3C-SiC (F4̄3m), C-site Ag (AgC), in the q = +3 charge state; r2SCAN + T-matrix (remark: not checked against measurements; the defect's scattering is probably a little low; a weak resonance can come from the cell's size); frequency of resonant phonon scattering 2.2 THz
GaAs, H interstitial defect (Hᵢ), in the q = -1 charge state; r2SCAN + T-matrix (remark: not checked against measurements; the defect's scattering is probably a little low; a weak resonance can come from the cell's size); frequency of resonant phonon scattering 1.7 THz
C (Fd3̄m), Zn interstitial defect (Znᵢ), in the q = +2 charge state; HSE06 (partly with r2SCAN force constants) + T-matrix (remark: not checked against measurements; from a small supercell, whose images affect the defect strongly); frequency of resonant phonon scattering 5.0 THz